DFT results

At the r²SCAN+rVV10 level, the reaction Ru(CO)3(tmm·H)* + H2 → RuH(CO)3* + tmm·H2 on β-Si3N4(0001) with 6.0 OH and 6.0 NH per nm², carrying the product of O-H* + Ru(tmm)(CO)3 → O-Ru(CO)3(tmm·H)* (1.50 nm² cell) (remark: the slab has a lower form) shows a d_Ru-H (new bond, product state) of 1.62 Å.
According to HSE, a vacancy of P in zinc-blende InP (space group F-43m) (charge +2, spin 1/2, about C3v symmetry) (remark: this charge is never the stable one) has a sum of In atomic spin populations of 0.73 electrons and a sum of P atomic spin populations of 0.27 electrons.
According to ωB97M-V//r²SCAN+rVV10, the reaction SiMe3(NMe2) → SiMe3* + NMe2* (dissociative adsorption) on bare monoclinic ZrO2(-111) (1.33 nm² cell) (remark: r2SCAN+rVV10 missed its lab check on barriers; a lower path may exist) has an energy barrier measured from the adsorbed state of 0.98 eV, a ΔE‡ measured from the infinitely separated reactants of -0.48 eV, an activation energy of the reverse reaction of 0.58 eV and a maximum uphill energy along the reaction pathway, from any state to any later one of 0.98 eV.
At the rev-vdW-DF2 level, SiBrI2 on Si-terminated h-MoSi2(10-11) (remark: this method missed its lab check; the surface itself rearranges) shows a formation energy referenced to gas-phase HBr, SiH4, HI and H2 of -3.40 eV.
At the ωB97M-V/SMD//B3LYP-D4 level, the reaction in water in which H2O2 oxidizes the Si–C bond of Si(OH)3-CH3 (a molecular model of an organosilicate low-k material) (3 further explicit waters, etchant at 1 mol/L, multistep oxidation) (remark: this method missed its lab check; probably too high, as this functional overestimates saddles with a long O-O bond) shows a Gibbs energy of the second transition state relative to the separated reactants (C-O forms, Si-C breaks and O-O breaks, 25 °C) of 174.4 kJ/mol.
At the ωB97M-V//r²SCAN+rVV10 level, the reaction In* + 3 F* + 3 HBr(g) → In vacancy + InBr3(g) + 3 HF(g) at a top In atom (originally bonded to 6 F) on (01-12)-oriented InF3 surface (1.17 nm² cell) (remark: r2SCAN+rVV10 missed its lab check on which materials etch) shows an overall reaction energy, normalised to the number of atoms removed of 2.33 eV.
According to r²SCAN, a Ga atom (bonded to 4 O; 2.43 Å from the defect) at interstitial H (charge +1; as a hydroxyl; nearest metals Ga at 2.4 Å, In at 2.6 Å, In at 2.6 Å, Zn at 2.7 Å and In at 2.8 Å) in amorphous mixed oxide of indium, gallium and zinc in the atomic proportions 3:1:2 (remark: such values missed their lab check; a learned potential made the glass) has a ⁷¹Ga QCC (C_Q) of -10.2 MHz and an asymmetry parameter η of the electric field gradient tensor of 0.88.
According to transition-state theory on optB88-vdW//r²SCAN+rVV10, the reaction RuEt(CO)2* + H2 → RuH(CO)2* + C2H6 on methylated amorphous SiO2 (a model of SiOCH), with 2.8 Si-CH3 and 1.4 OH per nm², carrying the product of O-H* + RuCpEt(CO)2 → O-RuEt(CO)2* + CpH (1.45 nm² cell, gas at 10 Pa) (remark: not checked against measurements; one patch of a glass that a learned potential made; the adsorbed molecule has a nearly broken bond; the slab may have a lower form) has a log10 of the site-normalised net rate (s⁻¹) at 150 °C, parallel reactions not considered of -0.2, a log10 of the site-normalised net rate (s⁻¹) at 250 °C, parallel reactions not considered of 0.2, a log10 of the site-normalised net rate (s⁻¹) at 350 °C, parallel reactions not considered of 0.4 and a log10 of the site-normalised net rate (s⁻¹) at 450 °C, parallel reactions not considered of 0.6.
According to HSE, a Si dangling bond (backed by three Si, a model of the Pb1 centre) near the interface of Si(001) surface covered with Si4O5N2 (1.0 Å into the Si from interface 2, total charge +1, reaction: Si-H + H in a bond of the channel → bare Si + H2) (remark: one path at one site in one model; the H2 is bound to the site; this method missed its lab check) has a reverse reaction barrier of 0.49 eV.
According to transition-state theory on r²SCAN+rVV10, one Co adatom on strained Ru(0001) (ε_xx = ε_yy = +3%) (remark: not checked against measurements; the program warned about an electronic state) has a per-path rate constant for hopping in the lowest-barrier direction at 25 °C of 1.4e+08 s⁻¹, a per-path rate constant for hopping in the lowest-barrier direction at 100 °C of 1.1e+09 s⁻¹, a per-path rate constant for hopping in the lowest-barrier direction at 250 °C of 1.1e+10 s⁻¹ and a per-path rate constant for hopping in the lowest-barrier direction at 400 °C of 3.8e+10 s⁻¹.
At the optB88-vdW//rev-vdW-DF2 level, iridium(IV) fluoride (IrF4) (space group Fdd2) (remark: not checked against measurements; open d shells are described poorly without a U) shows a G_f at 200 °C vs. solid Ir and F2 gas at 1 bar (harmonic) of -1.192 eV atom⁻¹, a G_f at 300 °C vs. solid Ir and F2 gas at 1 bar (harmonic) of -1.128 eV atom⁻¹ and a G_f at 400 °C vs. solid Ir and F2 gas at 1 bar (harmonic) of -1.065 eV atom⁻¹.
According to dielectric-dependent range-separated hybrid r²SCAN, Sn substituting for Ga in free-standing monolayer GaS (remark: such values missed their lab check) has a transition level ε(+1/0) measured from the VBM of 2.61 eV, a donor ionization energy (+1/0) of 1.68 eV, a Fermi-level position of the +1/0 charge-state transition, with the vacuum level as zero of -4.72 eV, an acceptor ionization energy (0/-1) of 3.25 eV, a transition level ε(0/-1) measured down from the CBM of 1.04 eV and a Fermi-level position of the 0/-1 charge-state transition, with the vacuum level as zero of -4.09 eV.
At the r²SCAN+rVV10 level, NF3 adsorption on OH- and H-covered Si(100)-2×1, one OH and one H per dimer, all OH on the same side of the row (coverage 0.85 per nm², intact) (remark: at best metastable, as a reacted form is lower in r2SCAN+rVV10) shows a Bader charge on the adsorbate (net, positive for electron loss) of -0.03 e and a change in vacuum level on adsorption of 0.01 eV.
At the r²SCAN+rVV10 level, the reaction HfCl4 → HfCl3* + Cl* at a full inhibitor layer of 3-hexyne (bound by hexyne → C6H9* + ½ H2; 3.4 per nm²), less one molecule per cell, on bare (0001) face of cobalt (1.47 nm² cell) (remark: not checked against measurements) shows a reaction energy with the products still adsorbed, referenced to the separated reactants of -0.88 eV.
At the r²SCAN level, an O vacancy occupied by a single H atom in amorphous In-Ga-Zn-O (In:Ga:Zn = 3:2:1) (charge -1, with H bonded to In at 1.77 Å, Zn at 1.99 Å, and 2.53 Å from the nearest O) (remark: a learned potential made the glass; this method's wavenumbers just missed their lab check) shows a harmonic ν_max of H of 1606 1/cm and a Bader charge of H of -0.39 e.
At the BEEF-vdW on rescaled rev-vdW-DF2 geometries level, Ti substituting for one Ir atom at a depth of 2.3 Å in Al/Ir-terminated IrAl(110) (remark: the same calculation in rev-vdW-DF2 missed its lab check on pure metals) shows a substitution energy of Ti for Ir relative to bulk Ti and bulk Ir of 0.61 eV and a segregation energy relative to the equivalent site 4.4 Å below the surface (negative if this site is favored) of -1.01 eV.
According to ωB97X-D3(BJ), gaseous CFClI2⁺ (doublet, rearranged, cation of: chlorofluorodiiodomethane) has a ZPE of 0.264 eV, an ω_min (harmonic) of 144 1/cm and a highest harmonic frequency of 1187 1/cm.
According to PBE0-D3(BJ)//ωB97X-D3(BJ), electron-impact dissociative attachment of MoCl3I gas forming MoCl3 and I⁻ (remark: not checked against measurements) has a minimum energy thermochemically required for the reaction at 0 K of -0.77 eV.
At the GGA-PBEsol level, substitutional S on the W site at the 1/2⟨111⟩ screw dislocation in wolfram (W) (space group Im-3m) (Burgers vector 1/2⟨111⟩, line along ⟨111⟩, one defect per 8.2 Å of line) shows a nearest-neighbor distance of S at the dislocation core of 2.52 Å, a Löwdin Q(S), core site of -0.02 e, a distance from the dislocation core center to the most stable site of 1.7 Å and an excess Voronoi volume of the lowest-energy site, evaluated in the undecorated dislocation core of 3.4 %.
At the r²SCAN level, an O atom (bonded to 1 In and 2 Ga; 3.91 Å from the defect) at an O vacancy holding two H (charge +2; as one H on metal and a hydroxyl; the missing O was bonded to 4 Ga; nearest metals Ga at 1.8 Å, Ga at 2.0 Å, Ga at 2.2 Å, Ga at 2.2 Å and Ga at 3.3 Å) in amorphous In-Ga oxide (In:Ga = 1:2) (remark: not checked against measurements; a learned potential made the glass; without the cell's charged background, about 0.2 eV higher per unit of positive charge; with the core hole its sign may differ) shows an O 1s binding energy shift in the initial-state approximation, relative to the O mean in the pristine film of 0.27 eV and an initial-state O 1s core-level binding energy shift relative to the same atom in the defect-free structure of 0.34 eV.
At the transition-state theory on r²SCAN+rVV10 level, bis(ethylcyclopentadienyl)ruthenium adsorbed on a full inhibitor layer of bis(dimethylamino)dimethylsilane (bound by SiMe2(NMe2)2 + H* → SiC4H12N* + C2H7N; 3.1 per nm²), less one molecule per cell, on a-Ta2O5 with a surface OH coverage of 4.7 per nm² (1.27 nm² cell, gas at 10 Pa) (remark: not checked against measurements; one patch of a glass that a learned potential made; the slab has a lower form; with estimated vibrations) shows a log10 θ_eq of the intact molecule at 250 °C, neglecting reactions of -7.9.
At the ωB97M(2)//PBE0-D3(BJ) level, the gas-phase reaction NiF2 + SiH4 → NiHF + SiH3F (remark: not checked against measurements; oxidative addition wasn't searched) shows a single-step enthalpy barrier at 298 K from separated reactants of 6.2 kJ mol⁻¹.
At the r²SCAN ΔSCF level, a B monovacancy in boron nitride (BN) (space group F-43m) (charge -3, atom: N with 3 B at 1.46 Å, 1.7 Å from the defect) (remark: such values missed their lab check) shows a N 1s XPS chemical shift relative to the defect-free host of -4.26 eV, a N 1s BE shift due to initial-state effects, relative to the perfect lattice of -4.48 eV and a ΔE_B(N 1s) due to final-state effects (vs. the pristine host) of 0.22 eV.
At the rev-vdW-DF2 level, N(CH3)2 adlayer on the Mo(111) surface (1.2 nm² cell) shows a Ē_f per adsorbate (θ = 0.8 nm⁻², zero of energy: CH4(g), NH3(g), H2(g)) of 0.53 eV, a Ē_f per adsorbate (θ = 1.7 nm⁻², zero of energy: CH4(g), NH3(g), H2(g)) of 0.51 eV, a Ē_f per adsorbate (θ = 2.5 nm⁻², zero of energy: CH4(g), NH3(g), H2(g)) of 0.50 eV, a Ē_f per adsorbate (θ = 3.3 nm⁻², zero of energy: CH4(g), NH3(g), H2(g)) of 0.58 eV, a Ē_f per adsorbate (θ = 4.2 nm⁻², zero of energy: CH4(g), NH3(g), H2(g)) of 0.67 eV and a Ē_f per adsorbate (θ = 5.0 nm⁻², zero of energy: CH4(g), NH3(g), H2(g)) of 0.79 eV.
According to B2GP-PLYP-D3(BJ)//ωB97X-D3(BJ), dissociative electron ionisation of isolated TiH2Cl2 to TiH2Cl⁺ + Cl + 2e⁻ (cation rearranged) (remark: not checked against measurements) has a minimum energy thermochemically required for the reaction at 0 K of 11.80 eV.
According to a collision-limit estimate on ωB97M-V//PBE0-D3(BJ), the gas-phase reaction SiH3(OEt) → SiH3 + OEt (remark: not checked against measurements) has an upper-bound log10 k(p→∞) at 200 °C, with k in s⁻¹ of -31.5, an upper-bound log10 k(p→∞) at 300 °C, with k in s⁻¹ of -22.6 and an upper-bound log10 k(p→∞) at 400 °C, with k in s⁻¹ of -16.4.
According to RPBE, interstitially dissolved O at the [001] symmetric tilt Σ5 (310) boundary in CsCl-type NiAl (one solute atom per 0.78 nm²) (remark: not checked against measurements) has a change in ideal work of separation per segregant atom, Rice-Wang thermodynamic model, segregant at its most favourable site on either fracture surface (negative if embrittling) of -1.43 eV.
According to HSE, an interstitially incorporated N2 molecule in amorphous indium-zinc oxide (In:Zn molar ratio of 5:1) (at a site beside a void where it rests at charge 0 as an N2 molecule, with N bonded to In at 2.53 Å, and N bonded to no metal, Fermi level at the conduction band minimum, against N2 gas) (remark: a learned potential made the glass; not checked against measurements; without dispersion; one site in one model) has a ΔE_f (charge 0) of 1.24 eV.
At the r²SCAN+rVV10 level, the reaction O-H* + Si3H8 → O-SiH2(SiH3)* + SiH4 on a-Al2O3 with a surface OH coverage of 7.2 per nm² (1.11 nm² cell) (remark: this method missed its lab check on barriers; a higher saddle may lie on the way; one patch of a glass that a learned potential made; other bonds change too; the slab has a lower form) shows a transition-state level, with the zero of energy at the separated reactants of 0.24 eV.
According to scalar-relativistic ωB97M-V, an isolated pair of neutral Sr and Cs atoms (lowest electronic state found, head-on collision, by centre-of-mass energy) (remark: not checked against measurements) has a distance of closest approach at 1 eV of 3.249 Å, a distance of closest approach at 3 eV of 2.559 Å, a distance of closest approach at 10 eV of 2.067 Å, a distance of closest approach at 30 eV of 1.683 Å, a distance of closest approach at 100 eV of 1.299 Å and a distance of closest approach at 300 eV of 0.979 Å.
At the B2GP-PLYP-D3(BJ)//ωB97X-D3(BJ) level, the gas-phase dissociative electron attachment e⁻ + C2F3I → CFICF⁻ + F (parent molecule: trifluoroiodoethylene) (remark: not checked against measurements) shows a minimum energy thermochemically required for the reaction at 0 K of 2.69 eV.
According to LAK on r²SCAN geometries, an In atom (with a share of the trapped electrons; neighbours O at 2.14, 2.16 and 2.19 Å; nearest metal Zn at 2.57 Å; 2.28 Å from the defect) at an O vacancy (charge 0; the missing O was bonded to 1 In, 1 Ga and 2 Zn; nearest metals Zn at 2.1 Å, Ga at 2.2 Å, In at 2.3 Å, Zn at 2.4 Å and Zn at 3.0 Å) in amorphous InGaZnO4 of low density (4.75 g/cm³) (remark: such values missed their lab check, which had only other elements; a learned potential made the glass) has a ¹¹⁵In nuclear quadrupole coupling constant (C_Q) of -326 MHz and an asymmetry parameter η of the electric field gradient tensor of 0.70.